DFT results

Within r2SCAN, InGeGaTe₃ [P3m1] is found to have a room-temperature resistivity of 70 uOhm cm.
In₃AgLa [I4mm] was studied in rVV10, where its N(E) within ~0.2 eV of E_F equals 0.303 states/eV per atom.
Within SOGGA, Cu₄PdZn₃ [Im-3m] is found to have a compression modulus of 154 GPa.
Within mBEEF, VIrCo [P63/mmc] is found to have a volume of 12 Å3/atom.
Pd2CuSn4 [R-3m] (+0.8% biaxial strain in the (10-10) plane) was studied in r2SCAN, where its lowest zone-center optical phonon frequency (negative if imaginary) equals 49.78 1/cm.
Within PBEsol, MoSi2-type AlAu₂ (+0.8% uniaxial strain along [110]) is found to have a N(E) within ~0.2 eV of E_F of 0.242 states/eV per atom, an avg. Fermi velocity v_F of 11.46 10⁵ m/s, a strain energy E_s of 0.396 meV/atom and a σ (uniaxial, tension positive) of 0.894 GPa.
Within HSE06, Cd₃BeSeTe₃ [P3m1] is found to have a computed bandgap of 1.4 eV.
Pb4Ge3Sn [P3m1] was studied in SCAN, where its volume equals 33 Å3/atom.
Within HSE06, Cu2InBTe2Se2 [P1] is found to have a volume of 23 Å3/atom.
Within HSE06, HgAlTlSnBr4 [Cm] is found to have a ΔE_f of -0.6 eV atom⁻¹.
Within PBEsol, Pd₃CdMgSi [R3m] (-0.8% uniaxial strain along [1-100]) is found to have a N(E) within ~0.2 eV of E_F of 0.209 states/eV per atom, a strain energy E_s of 0.529 meV/atom and a σ (uniaxial, tension positive) of -1.327 GPa.
Within PET-MAD-S 1.6 (machine-learned potential), Ti₂HfN₂ [Immm] (remark: without LO-TO splitting) is found to have a highest Γ-point phonon frequency of 579 1/cm.
Within rVV10, WNbS₂Te₂ [P3m1] is found to have a compression modulus of 45 GPa.
Within SOGGA11-X, Au₃Na₂KSbP [R3m] (-0.8% biaxial strain in the (0001) plane) is found to have a computed bandgap of 2.0 eV.
Li2SnSTe2 [P3m1] was studied in r2SCAN, where its calculated density equals 4.824 g cm⁻³, its average nearest-neighbor distance equals 2.816 angstrom, its length of lattice vector a equals 3.971 angstrom, its unit cell dimension c equals 10.58 angstrom and its Li-site bond length averaged over the 6 nearest neighbours equals 2.926 angstrom.
ZrMoSe3Te [P3m1] was studied in LDA (VWN), where its N(E) within ~0.2 eV of E_F equals 0.346 states/eV per atom.